Task: estimate the r²SCAN result for Na7Cu2F11 in P-1.
Answer: largest atomic moment 0.75 μB, magnetisation 0.00 T and lead of parallel spins over the best other order -4 meV per magnetic atom